Simulation summary

compound & symmetry & system & theory & result \\
\hline
AlCuTi & Imma, no. 74 & - & DFT (r2SCAN) & calculated electronic band gap 0.00 eV \\
Hg4SeS3 & Pmn21 & (110) surface & DFT (r2SCAN) & surface energy 0.15 J m-2 \\
AgGa$_{15}$Ge$_{4}$Sb$_{8}$Te$_{4}$ & Cm, no. 8 & - & r2SCAN+rVV10 & net magnetic moment μ 0.00 μB/atom \\
BiCo2O6 & P-31m & - & r2SCAN+rVV10 & modulus of rigidity 90 GPa; tensile modulus 223 GPa \\
Ga$_{3}$Ni$_{2}$Pr & Cmcm, no. 63 & - & DFT (r2SCAN) & formation energy per atom -0.60 eV/atom \\
(10$\bar{1}$0)-oriented Mg$_{5}$Zn$_{6}$ surface & P3m1, no. 156 & - & DFT (r2SCAN) & surface energy 0.87 J m-2 \\
Na2BaHgSb2 & Pmc21 & - & r2SCAN+rVV10 & formation energy per atom -0.72 eV/atom \\
Bi$_{17}$O$_{36}$TcY$_{6}$ & P1, no. 1 & - & HSEsol & volume 16.8 Å³/atom \\